First-principles data

Crystal & Symmetry & Case & Method & Remark & Result \\
\hline
m-hafnium oxide & - & H in an interstitial position paired with substitutional Zr on the Hf site, μ$_{tot}$(q = 0) = 1 μB, μ$_{tot}$(q = -1) = 0 μB, q = -1 in a metastable atomic configuration & DD-r²SCAN & one charge is never the lowest (negative U) & mass-weighted displacement ΔQ between the charge states (0/-1) 2.28 amu^½ Å; largest displacement of an atom between the charge states (0/-1) 0.15 Å \\
β-Si3N4 & P63/m & interstitial Fe, net spin 4 μB at charge +2 and 3 μB at charge +1 & r2SCAN meta-GGA & - & mass-weighted displacement ΔQ between the charge states (+2/+1) 0.76 amu^½ Å; largest displacement of an atom between the charge states (+2/+1) 0.06 Å \\
Si (silicon) & - & Rh in an interstitial position, total magnetic moment 2 μB for q = +1 and 1 μB for q = 0 & HSE06 hybrid DFT & - & mass-weighted displacement ΔQ between the charge states (+1/0) 1.67 amu^½ Å; largest displacement of an atom between the charge states (+1/0) 0.14 Å \\